Computed values

the isomerization of adsorbed cyclo[BBB] to adsorbed open-chain BBB on the (321) surface of molybdenum was studied in harmonic transition-state theory on optB88-vdW//rev-vdW-DF2 (remark: the same calculation in rev-vdW-DF2 missed its lab check on barriers), where its log10 of the forward rate constant in s⁻¹ (200 °C) equals 11.3, its log10 of the forward rate constant in s⁻¹ (300 °C) equals 11.6, its log10 of the forward rate constant in s⁻¹ (400 °C) equals 11.9 and its log10 of the backward rate constant in s⁻¹ (300 °C) equals 9.3.
the reaction Ru(dmbd)(CO)* → Ru(dmbd)* + CO* on Ru(0001) (dmbd: 2,3-dimethylbutadiene) was studied in harmonic transition-state theory on RPBE//rev-vdW-DF2, where its log10 of the forward rate constant in s⁻¹ (200 °C) equals 13.0, its log10 of the forward rate constant in s⁻¹ (300 °C) equals 13.1, its log10 of the forward rate constant in s⁻¹ (400 °C) equals 13.1 and its log10 of the backward rate constant in s⁻¹ (300 °C, per site at unit coverages) equals 6.1.